DFT results

DFT-PBEsol gives V6WSi [Pm-3] a formation energy of -0.24 eV per atom.
DFT-PBEsol predicts that Ti4Mn3Ru [Pmmm] (-1.6% biaxial strain in the (001) plane) has a lattice constant a of 2.926 Å, a lattice constant b of 4.150 Å, a lattice constant c of 8.505 Å, a density of 7.354 g/cm³, a mean distance to the nearest neighbour of 2.537 Å and a shortest distance from Ru to its first shell of neighbours of 2.539 Å.
DFT-HSE06 gives Mn2CoZn [F-43m] (remark: not the ground state) a calculated band gap of 0.00 eV.
optPBE-vdW predicts that AsCl5 [P21/c] (on the lattice of SbCl5) has an electron effective mass of 1.15 electron masses.
PET-OMat-S (machine-learned potential) predicts that CrPt4RhP [P4/mmm] has a formation energy of -0.30 eV per atom.
DFT-HSE06 gives Sc3Cu2Cd [P4/mmm] a formation energy of -0.30 eV per atom.
rev-vdW-DF2 gives NaTaI6 [C2/m] a volume of 38.5 Å³ per atom.
PBEsol+U gives Au2Cu2O3 [I41/amd] (remark: doubtful) a density of states within about 0.4 eV of the Fermi level of 0.116 states/eV per atom and a largest spin moment on one atom of 0.650 μB.